First-principles data

tetragonal SrTiO3, Tc(Ti) center, charge +1, spin 1, about C1 symmetry, nucleus: Tc with 6 O at 1.89 to 2.01 Å, part of the defect and with the most spin
functional: DD-PBE0 on HSE06 geometries
remark: some of the distortion may be the host's own
net spin within the atom's Voronoi cell: 1.409 electrons

o-HfO2 (space group Pca2_1), F(O)-F(O) associate, charge -1, spin 1/2, on the O site with 3 Hf at a mean 2.10 Å and the O site with 4 Hf at a mean 2.18 Å, about C1 symmetry, nucleus: Hf with 7 O at 2.03 to 2.27 Å, 5.87 Å from the atom with the most spin
functional: HSE06
remark: this charge is never the stable one; the electron may be partly the host's own
net spin within the atom's Voronoi cell: 0.003 electrons
d contribution to the site's PAW-sphere spin magnetisation: 0.003 electrons

4H-SiC (space group P63mc), Mg on Si's site next to Ti on Si's site, 4H polytype, charge -1, spin 1/2, on the quasi-cubic site of Si and the quasi-cubic site of Si, about C1 symmetry, nucleus: C with 3 Si at 1.81 to 1.82 Å and 1 Mg at 2.07 Å, 3.47 Å from the atom with the most spin
functional: r²SCAN on HSE06 geometries
net spin within the atom's Voronoi cell: 0.039 electrons

diamond-cubic Ge (space group Fd-3m), Si(Ge)-H(i) associate, at the measured lattice, charge 0, spin 1/2, about C3v symmetry, nucleus: Ge with 4 Ge at 2.43 to 2.45 Å, 6.65 Å from the atom with the most spin, mean of 3 alike
functional: DD-PBE0 on HSE06 geometries
remark: this charge is never the stable one; probably depends on the cell's size
net spin within the atom's Voronoi cell: 0.009 electrons

HfZrO4 (space group Pc), C(O)-Si(Hf) associate, polar orthorhombic phase, Hf and Zr in alternate (001) planes, charge -1, spin 1/2, on the O site with 2 Hf and 2 Zr at a mean 2.19 Å, about C1 symmetry, nucleus: C with 1 Si at 1.87 Å, 2 Zr at 2.33 to 2.44 Å and 1 Hf at 2.35 Å, part of the defect and with the most spin
functional: r²SCAN on HSE06 geometries
remark: this charge is never the stable one
net spin within the atom's Voronoi cell: 0.699 electrons

diamond cubic Si, Mg(i) center, charge +1, spin 1/2, about Td symmetry, nucleus: Si with 4 Si at 2.34 to 2.35 Å, 4.84 Å from the atom with the most spin, mean of 4 alike
functional: r²SCAN on HSE06 geometries
remark: probably depends on the cell's size; sensitive to the k-mesh
net spin within the atom's Voronoi cell: 0.025 electrons

quartz (SiO2) (space group P3_221), Hg(Si) center, charge -1, spin 1/2, about C2 symmetry, nucleus: O with 1 Si at 1.58 Å and 1 Hg at 2.20 Å, 2.2 Å from the atom with the most spin, mean of 2 alike
functional: r²SCAN on HSE06 geometries
net spin within the atom's Voronoi cell: 0.225 electrons

zinc-blende GaAs (space group F-43m), Co on Ga's site, charge -1, spin 3/2, about Td symmetry, nucleus: Ga with 4 As at 2.43 to 2.46 Å, 3.98 Å from the atom with the most spin, mean of 12 alike
functional: r²SCAN on HSE06 geometries
net spin within the atom's Voronoi cell: 0.011 electrons

diamond (C), Ni(C) center, charge 0, spin 1, about C3v symmetry, nucleus: C with 3 C at 1.51 Å and 1 Ni at 1.77 Å, 1.77 Å from the atom with the most spin
functional: r²SCAN on HSE06 geometries
net spin within the atom's Voronoi cell: -0.027 electrons

zinc-blende SiGe, Hg(Si) center, an ordered alloy, charge -1, spin 1/2, about Cs symmetry, nucleus: Si with 4 Ge at 2.38 to 2.41 Å, 6.2 Å from the atom with the most spin
functional: DD-PBE0 on HSE06 geometries
remark: sensitive to the k-mesh
net spin within the atom's Voronoi cell: 0.021 electrons

m-ZrO2, Cl(O)-F(O) associate, charge -1, spin 1/2, on the O site with 3 Zr at a mean 2.09 Å and the O site with 3 Zr at a mean 2.09 Å, about C1 symmetry, nucleus: Zr with 7 O at 2.06 to 2.26 Å, 3.19 Å from the atom with the most spin
functional: r²SCAN on HSE06 geometries
remark: this charge is never the stable one
net spin within the atom's Voronoi cell: 0.137 electrons

α-Al2O3 (space group R-3c), La on Al's site next to interstitial O, charge -1, spin 1/2, about C1 symmetry, nucleus: La with 10 O at 2.16 to 2.97 Å, part of the defect, 2.44 Å from the atom with the most spin
functional: DD-PBE0 on HSE06 geometries
remark: this charge is never the stable one
net spin within the atom's Voronoi cell: 0.003 electrons